Simulation summary

According to PBE, a 2D sheet of MoWTe₄ has an E_vac − E_CBM of 3.72 eV. At the HSE06@PBE level, the (100) surface plane of tetragonal rutile tin dioxide (9.5 Å film) shows an E_vac − E_CBM of 6.32 eV. In experiments on SnO2 (rutile, P42/mnm), the electron affinity is 4.5 eV (approximate, from conduction band minimum versus vacuum). According to PBE, the (010) surface plane of orthorhombic Ta₂AsP (Imm2) (3.4 Å film) has an E_vac − E_CBM of 4.74 eV. At the PBEsol+D3 level, the (11-20) surface of In2AlP2As (P3m1) (6.2 Å film) shows an E_vac − E_CBM of 4.64 eV. According to r2SCAN+rVV10, the (010) surface plane of monoclinic In₂Cu₃ScO₆ (C2/m) (9.8 Å film) has an E_vac − E_CBM of 3.53 eV. According to PBEsol+D3(BJ), a 2D sheet of monoclinic MgCdCl₄ (C2/m) (2 layers) has an E_vac − E_CBM of 3.82 eV. At the LAK level, the (101̄0) surface plane of rhombohedral SnPbS₂ (R3̄m) (7.1 Å film) shows an E_vac − E_CBM of 3.94 eV. According to SCAN, the (110) surface plane of cubic aluminum nitride (Fm3̄m) (5.7 Å film) has an E_vac − E_CBM of 3.68 eV. When AlN (wurtzite, P63mc) is measured, the electron affinity is 1.9 eV (298 K). According to HSEsol, the (001) surface plane of silicon (17.8 Å film, hydrogen-capped) has an E_vac − E_CBM of 3.79 eV. According to r2SCAN, the (11-20) surface of Hg2SeTe (R3m) (4.6 Å film) has an E_vac − E_CBM of 3.92 eV. At the optB88-vdW level, the (112̄0) surface plane of CuPt-ordered AlInP₂ (6.1 Å film) shows an E_vac − E_CBM of 4.95 eV. According to r2SCAN, a 2D sheet of hexagonal MoSeTe (P6₃mc) (1 layer) (remark: doubtful) has an E_vac − E_CBM of 4.19 eV. At the r2SCAN level, a 2D sheet of germanium arsenide shows an E_vac − E_CBM of 3.74 eV. According to PBEsol, a 2D sheet of In₂SeS (remark: doubtful) has an E_vac − E_CBM of 4.54 eV. At the r2SCAN level, the (112̄0) surface plane of wurtzite zinc selenide (4.0 Å film) shows an E_vac − E_CBM of 3.03 eV. When ZnSe (cubic, F-43m) is measured, the electron affinity is 4.09 eV. At the SCAN level, the (112̄0) surface plane of rhombohedral GaInPAs (R3m) (10.3 Å film) shows an E_vac − E_CBM of 4.07 eV. According to PBEsol, the (112̄0) surface plane of rhombohedral gallium(III) sulfide (R3̄) (9.3 Å film) (remark: doubtful: the cells may differ in a second way, such as a distortion that only some of them made, so their differences needn't come from the stated change) has an E_vac − E_CBM of 4.95 eV. According to PBEsol, the (0001) surface plane of rhombohedral Cu₃InO₂ (R3̄m) (6.5 Å film) has an E_vac − E_CBM of 3.88 eV. At the revTPSS level, the (010) surface of In2Ga3As4Sb (Cm) (4.2 Å film) shows an E_vac − E_CBM of 3.59 eV. At the PBE level, the (010) surface plane of orthorhombic Ga₃P₂Sb (Imm2) (12.2 Å film) shows an E_vac − E_CBM of 4.04 eV. At the PBE level, the (101̄0) surface plane of 2H-aluminum phosphide (6.7 Å film) shows an E_vac − E_CBM of 3.95 eV. At the PBE level, the (110) surface plane of aluminum arsenide (8.1 Å film) shows an E_vac − E_CBM of 4.19 eV. As measured, AlAs (F-43m) has an electron affinity of 3.5 eV (approximate value). According to r2SCAN, the (100) surface plane of orthorhombic Cu₂SrO₃ (Pmmn) (8.0 Å film) has an E_vac − E_CBM of 4.16 eV. According to PBE, the (100) surface plane of tetragonal B₂AlN₃ (I4̄m2) (4.1 Å film) has an E_vac − E_CBM of 5.17 eV. At the r2SCAN+D3(BJ) level, the (100) surface plane of monoclinic indium oxide (C2/m) (12.9 Å film) shows an E_vac − E_CBM of 5.38 eV. As measured, In2O3 (Ia-3) has an electron affinity of 4.5 eV. According to LDA, the (010) surface plane of monoclinic Zn₄S₃Se (Cm) (5.9 Å film) has an E_vac − E_CBM of 3.75 eV. At the LDA level, a sheet of BiSbSeTe2 (C2/m) (2 layers) shows an E_vac − E_CBM of 4.80 eV. At the PBEsol level, the (11-20) surface of MgCd3SSe3 (R3m) (4.2 Å film) shows an E_vac − E_CBM of 3.76 eV. At the PBEsol level, the (112̄0) surface plane of ferroelectric lithium niobate (R3c) (7.7 Å film) shows an E_vac − E_CBM of 4.28 eV. Measurements on LiNbO3 (R3c) find an electron affinity of 1.5 eV. At the LDA level, a 2D sheet of trigonal Ge₂Al₂Se₅ (P3̄m1) (1 layer) shows an E_vac − E_CBM of 5.42 eV. According to PBEsol, the (110) surface of galena (PbS) (Fm-3m) (4.2 Å film) has an E_vac − E_CBM of 3.15 eV. In experiments on PbS (Fm-3m), the electron affinity is 4.6 eV (300 K). At the PBE+D3 level, the (11-20) surface of MgZnO2 (R-3m) (6.0 Å film) shows an E_vac − E_CBM of 4.05 eV.